DFT results

- Mg4Rh3Ir (R-3m): DFT (PBEsol) N(E) within ~0.2 eV of E_F 0.774 states/eV per atom, G_H 63.82 GPa, Hill Young's modulus E_H 165.3 GPa, elastic stiffness coefficient c11 235.9 GPa, elastic stiffness coefficient c12 92.55 GPa, elastic stiffness coefficient c13 75.24 GPa